DFT results

crystal; system; theory; remark; result
bilayer of GaSe-type GaInS2 (S-In-Ga-S from the bottom) on HfSe2 midway between AbC AccA and AbC BaaB stacking; sites labeled bottom to top, uppercase for anions and lowercase for cations, strained to the same lattice parameter; r2SCAN+rVV10; not checked against measurements; "energy relative to AbC AccA stacking 19.41 meV per unit cell; interlayer distance between facing atomic planes 3.235 angstrom; potential step (top vacuum minus bottom vacuum) 366.8 mV"
bilayer of GaSe-type Ga2SSe (S-Ga-Ga-Se from the bottom) on ZrS2 in AbC CbbC stacking; sites labeled bottom to top, uppercase for anions and lowercase for cations, strained to the same lattice parameter; optB86b-vdW; "not checked against measurements; sensitive to the choice of valence shells"; "energy relative to AbC AccA stacking 70.41 meV per unit cell; interlayer distance between facing atomic planes 3.580 angstrom"